Formula, Space group, Functional, Remark, Result
HfCu6Zn5, Cmmm, DFT-r2SCAN, -, lightness (L*) 84; CIE a* -1; b* value 2; CIELAB chroma 2
La12Co5Sn, Immm, DFT-r2SCAN, -, average volume of lanthanum atoms by Bader partitioning 28.6 Å³; average volume of cobalt atoms by Bader partitioning 23.9 Å³; average volume of tin atoms by Bader partitioning 44.7 Å³
Sb8Se9, R-3m, r2SCAN+rVV10, "metallic, and in good metals electrons carry most of the heat", "K/G 1.67; longitudinal acoustic velocity 3.27 km/s; transverse sound velocity 1.89 km/s; vm 2.09 km/s; TD 206 K; κph,min 0.43 W/(m·K)"
Nb5 P4 Pd4, I4/m, DFT-r2SCAN, "metallic, and in good metals electrons carry most of the heat", "κel at 300 K from the Wiedemann–Franz relation 10 W/(m·K); K/G 2.60; longitudinal acoustic velocity 5.95 km/s; transverse sound velocity 3.00 km/s; vm 3.37 km/s; TD 406 K; κph,min 1.1 W/(m·K)"
Ba2 Bi1 Pd4 Sb3, P-4m2, r2SCAN+rVV10, -, 6p orbital population per Bi atom (occupied states) 3.4; Bi 6p-band center vs. EF (occupied states) -3.19 eV; 5s orbital population per Sb atom (occupied states) 1.7; Sb 5s-band center vs. EF (occupied states) -9.55 eV; 5p orbital population per Sb atom (occupied states) 3.8; Sb 5p-band center vs. EF (occupied states) -3.01 eV
Ca1 Cl2 I2 K2, I4/mmm, r2SCAN+rVV10, -, distance to the convex hull 19 meV per atom; cohesion energy 3.52 eV per atom; theoretical density 2.95 g/cm^3; energy of formation including the spin-orbit interaction -2.144 eV per atom
Au8 Ca3 Sn1, R3m, DFT-r2SCAN, -, reflectivity at 450 nm 54 %; reflectivity at 550 nm 55 %; reflectivity at 633 nm 65 %; reflectivity at 650 nm 66 %
F3 K1 O1 V1, Pnma, r2SCAN+U, -, V–O nearest-neighbor distance 1.60 Å; V–F nearest-neighbor distance 1.87 Å; K–F nearest-neighbor distance 2.67 Å
As1 Ba1 Ni1, Pnma, r2SCAN+rVV10, -, avg. Bader charge (Ba) 1.25 e; avg. Bader charge (Ni) -0.16 e; avg. Bader charge (As) -1.09 e
Al2 Br2 I6 Mn1, C2/m, r2SCAN+U+rVV10, -, conduction-band effective mass along the [101] axis 2.5 mₑ; effective mass mn* for electrons 22° away from the c axis 3.6 mₑ; conduction-band effective mass along b 4.3 mₑ
Ge2 Mn1 Na2 Se6, I4/mcm, r2SCAN+rVV10, -, Ge–Se nearest-neighbor distance 2.34 Å; Mn–Se nearest-neighbor distance 2.55 Å; Na–Se nearest-neighbor distance 3.01 Å
Fe1 Ru1 V1, P-3m1, r2SCAN + spin-orbit coupling, -, magnetocrystalline anisotropy constant 0.94 MJ/m³; magneto-crystalline anisotropy energy E_MCA 0.23 meV per magnetic atom; μ₀H_K 2.8 T; dimensionless magnetic hardness (κ) 1.28; upper limit of the energy product 144 kJ/m³; spin magnetization μ₀M 0.85 T